{"formula": "amorphous InGaZnO4 (cooled at 270 K/ps)", "case": "Zn atom (bonded to 4 O at 1.96 to 2.10 Å), defect-free, quenched sample 8", "xc": "HSE06 on r2SCAN geometries", "remark": "such values missed their lab check; a learned potential made the glass", "quadrupole coupling C_Q of ⁶⁷Zn [MHz]": -23.0}